DFT-PBEsol gives thallium(I) hexafluoroantimonate in #12 ((001) in-plane biaxial strain of +1%) (remark: without LO-TO splitting) a highest zone-center phonon of 610 cm-1.
In experiments on unstrained Sn (β-Sn, I41/amd), the highest zone-centre phonon is 132.5 cm⁻¹ (Γ5 mode, neutron scattering). DFT (LDA) gives beta-Sn in I41/amd (+1% uniaxial strain along [001]) (remark: without LO-TO splitting) a highest zone-center phonon of 130 cm-1.
DFT-r2SCAN predicts that ordered In₀.₂Al₀.₈P₀.₆As₀.₄ in #44 ((001) plane strained biaxially by -3.6%, remaining dimensions unchanged) (remark: without LO-TO splitting) has a highest zone-center phonon of 490 cm-1.
DFT-PBEsol gives Cu2BiAlOSe3 in P1 (remark: doubtful: it relaxed to a cell whose proportions differ from the given one's by over 8%; without LO-TO splitting) a highest zone-center phonon of 726 cm-1.